DFT results

Within r²SCAN+rVV10, rearranged bare monoclinic ZrO2(001) after replacement of 0.9 O/nm² with 2 F each (1.07 nm^2 surface supercell) (remark: a rebuilt layer, which a real surface needn't reach) is found to have a broken backbonds per supercell of 1.